## gallium dangling bond back-bonded to three nitrogen atoms near the interface of Al2O3 with the (0001) surface of Al0.25Ga0.75N, 0.9 Å into the Al0.25Ga0.75N from interface 1, the Ga face, (0001), of Al0.25Ga0.75N against Al2O3, total charge 0, reaction: Ga• + HF → Ga-F + H
r2SCAN + transition-state theory with a kT/h prefactor results
remark: one path at one site in one model; the released atom ends up bonded, not free; not checked against measurements
log10 k_−1 (k_−1 in s⁻¹, reverse step, ZPE-corrected) at 125 °C: 5.2
log10 k_−1 (k_−1 in s⁻¹, reverse step, ZPE-corrected) at 400 °C: 8.6

## amorphous phase of In-Ga-Zn-O with 2:2:1 cation stoichiometry, O atom (bonded to 3 In and 1 Zn at 2.04 to 2.43 Å), defect-free, melt-quenched sample 6
r2SCAN with semicore states results
remark: such values missed their lab check; a learned potential made the glass
¹⁷O quadrupole coupling constant (C_Q): 3.85 MHz

## a free-standing (101) film of 5 cation layers cut from tetragonal (P42/nmc) HfO2, indexed on a 3.6 × 3.6 × 5.2 Å cell, bare
one-shot HSE06 on r2SCAN+rVV10 orbitals and geometries results
remark: not checked against measurements; it may have no barrier to the lower form; only metastable
surface formation energy (mean of both faces): 1.20 J/m^2
E_rel (reference: bulk monoclinic P21/c): 491.0 meV per cation

## gaseous BCl2(OtBu), name: (tert-butoxy)dichloroborane
ωB97X-D3(BJ) results
boron–chlorine distance (centre to ligand): 1.770 Å
B–O separation: 1.327 Å
bond angle ∠(Cl–B–Cl): 117 degrees
narrowest Cl–B–O angle: 118 degrees
maximum Cl–B–O valence angle: 126 degrees